Simulation summary

Crystal	Space group	Functional	Result
orthorhombic Ru₂PtAl₃	Cmmm	r2SCAN	elastic constant C44 125 GPa; elastic constant C55 129 GPa; elastic constant C66 148 GPa
monoclinic La(SeO₃)F	P2₁/m	r2SCAN	energy separation between the two highest valence bands 0.00 eV
rhombohedral Mg₂HfSnO₆	R3	r2SCAN	in-plane (ab) electron effective mass 0.43 m₀; effective mass of electrons along the crystallographic c axis 0.49 m₀
triclinic C₁₃H₁₀O₃S₄	P1̄	HSE06	calculated band gap 1.25 eV
monoclinic Na₂BaMnCl₈	P2/m	r2SCAN+U+rVV10	E_hull 82 meV/atom; ρ 2.89 g/cm³
triclinic C₁₄H₁₂O₄S₈	P1̄	r2SCAN+rVV10	mean Bader effective charge Q_B of C 0.15 e; mean Bader effective charge Q_B of H 0.06 e; mean Bader effective charge Q_B of O -1.11 e; mean Bader effective charge Q_B of S 0.20 e
orthorhombic MoPt₂Ge₂Si	Pmc2₁	r2SCAN	Mo 4d contribution to N(E_F) in states per eV per Mo atom 0.49; Pt 5d contribution to N(E_F) in states per eV per Pt atom 0.13; Ge 4s contribution to N(E_F) in states per eV per Ge atom 0.021; Ge 4p contribution to N(E_F) in states per eV per Ge atom 0.098; Si 3p contribution to N(E_F) in states per eV per Si atom 0.14
Ta2MnCo	Fm-3m	r2SCAN	atomic volume 14.3 A^3/atom
trigonal Cs₃BaCd₂Cl₉	P3̄m1	r2SCAN+rVV10	Cd–Cl nearest-neighbor distance 2.58 angstrom; Ba–Cl nearest-neighbor distance 2.95 angstrom; Cs–Cl nearest-neighbor distance 3.67 angstrom
Zr3Ti	Imm2	r2SCAN	Zr 4d contribution to N(E_F) in states per eV per Zr atom 0.79; Ti 3d contribution to N(E_F) in states per eV per Ti atom 0.98
monoclinic double perovskite Sr₂InNbO₆	-	r2SCAN	enthalpy of formation -2.90 eV/atom
rhombohedral W₇Mn	R3̄m	r2SCAN	net magnetic moment μ 0.00 μB/atom